orthorhombic CoSe2 (Pnnm), Mg substituting for Co, 1 in 8 by DFT (r2SCAN) => ΔE_sub -1.1 eV
HP3-silicon disulfide, selenium atom occupying a silicon lattice site (Se_{Si}), substitution level 1/8 by rSCAN (remark: doubtful: it includes the strain energy of another functional's geometry) => ΔE_sub 4.3 eV
Au4Ga3Sb3 (P3m1), silver atom occupying a gold lattice site (Ag_{Au}) (site 3 of 4), substitution level 1/12 by DFT (r2SCAN) => ΔE_sub 0.6 eV
6R-TaSe2 (R3m), Na substituting for Ta (site 1 of 2), 1 in 8 by DFT (LDA) (remark: doubtful: it includes the strain energy of another functional's geometry) => ΔE_sub 2.3 eV